First-principles data

According to DFT-r2SCAN, an orthorhombic Ca2PdO4(101) slab [Pbam, #55] has a surface formation energy of 1.45 J/m2.

According to DFT-r2SCAN, GaN [P42/mnm] has a BTE-calculated LTC along the a axis at 300 K using r2SCAN of 134.69 W/(m K), a κ_lat,b (300 K, BTE, r2SCAN) of 134.69 W/(m K), a c-axis lattice thermal conductivity at 300 K from the Boltzmann transport equation with r2SCAN of 183.46 W/(m K), a MFP below which phonons contribute 50% of κ_lat at 300 K (r²SCAN, BTE) of 702.5 nm, a mean κ_lat at 300 K with no phonon–isotope scattering (r2SCAN phonon BTE) of 162.32 W/(m K) and a four-phonon (4ph) share of scattering among the phonons responsible for heat transport at 300 K from the Peierls–Boltzmann equation in r2SCAN of 4.5 %. As measured, GaN (P63mc) has a thermal conductivity of 2 W/(cm K) (single crystal, 1e+18 carriers per cm³, in the basal plane, 298 K, n-type, laser flash) and a thermal conductivity of 2 W/(cm K) (single crystal, 1e+18 carriers per cm³, along c, 298 K, n-type, laser flash).